* HfSnO4 (Pmn21, no. 31), Bi-on-Sn substitution, on 1 of 4 sublattice sites: PBEsol (remark: doubtful: it includes the strain energy of another functional's geometry) substitution energy 2.77 eV